Simulation summary

[v2-sregTM] Al2 Fe3 Ga1 in P4/mmm, -1.2% isotropic strain within the (001) plane: density of states within about 0.2 eV of the Fermi level = 1.038 states/eV per atom, spin polarisation near the Fermi level = -75.24 %, largest spin moment on one atom = 0.804 μB
[HSE] La1 Ni1 Sr2 in P4mm: density of states within about 0.2 eV of the Fermi level = 0.839 states/eV per atom, mean Fermi velocity = 3.016 10⁵ m/s
[LDA] Ga1 Rh1 Ru1 Zr1 in F-43m, shear strain of +3.38% between the [110] and [001] directions: density of states within about 0.2 eV of the Fermi level = 0.100 states/eV per atom, energy relative to the unstrained cell = 5.176 meV/atom, shear stress = 3.307 GPa
[HSE] La2 P1 Se1 in R-3m: density of states within about 0.2 eV of the Fermi level = 0.329 states/eV per atom, mean Fermi velocity = 7.212 10⁵ m/s
[GW (G0W0@PBEsol)] TiC (titanium carbide) in P-6m2: density of states within about 0.2 eV of the Fermi level = 0.184 states/eV per atom
[vdW-DF-C09] Cu3O in P6322, on the lattice of Cu3N: density of states within about 0.2 eV of the Fermi level = 0.188 states/eV per atom
[GGA-PBEsol] TiAuZnGa in Pmmm: density of states within about 0.2 eV of the Fermi level = 0.544 states/eV per atom, mean Fermi velocity = 4.571 10⁵ m/s, shear modulus (Hill average) = 57.71 GPa, Young's modulus (Hill average) = 151.5 GPa, Drude plasma energy (mean over directions) = 4.709 eV, resistivity times mean free path, ρλ (mean over directions) = 11.62 10⁻¹⁶ Ω m²
[LDA] Au2 Mo1 in Fd-3m: density of states within about 0.2 eV of the Fermi level = 1.042 states/eV per atom
[SCAN] V3 Zn1 in Cmmm: density of states within about 0.2 eV of the Fermi level = 0.930 states/eV per atom, mean Fermi velocity = 3.309 10⁵ m/s
[r²SCAN] Hf2ZrAgN in P4/mmm: density of states within about 0.2 eV of the Fermi level = 0.436 states/eV per atom, Drude plasma energy (mean over directions) = 4.031 eV, Drude plasma energy (in the basal plane) = 3.937 eV, Drude plasma energy (along c) = 4.213 eV, resistivity times mean free path, ρλ (mean over directions) = 15.53 10⁻¹⁶ Ω m², resistivity times mean free path, ρλ (in the basal plane) = 15.99 10⁻¹⁶ Ω m²
[GGA-PBEsol] TiCu3S4 in I-42m: density of states within about 0.2 eV of the Fermi level = 0.907 states/eV per atom, shear modulus (Hill average) = 10.63 GPa, Young's modulus (Hill average) = 30.71 GPa, elastic constant C11 = 97.70 GPa, elastic constant C12 = 87.98 GPa, elastic constant C13 = 86.72 GPa
[BEEF-vdW] cubic niobium carbide, uniaxially strained by +2.25% along [111]: density of states within about 0.2 eV of the Fermi level = 0.382 states/eV per atom, mean Fermi velocity = 7.732 10⁵ m/s, energy relative to the unstrained cell = 6.969 meV/atom, uniaxial stress, positive in tension = 9.219 GPa
[HSE] Bi1 Cu1 Zn1 in Cmcm: density of states within about 0.2 eV of the Fermi level = 0.248 states/eV per atom
[GGA-PBEsol] Ti3TaIn2 in P4/mmm, at 5 GPa: density of states within about 0.2 eV of the Fermi level = 0.682 states/eV per atom
[OFR2] CoCu3 in R-3m, on the lattice of CoPt3: density of states within about 0.2 eV of the Fermi level = 0.599 states/eV per atom, mean Fermi velocity = 4.839 10⁵ m/s, spin polarisation near the Fermi level = -42.92 %, largest spin moment on one atom = 1.964 μB
[LDA+SOC] V2 W3 in R-3m: density of states within about 0.2 eV of the Fermi level = 0.565 states/eV per atom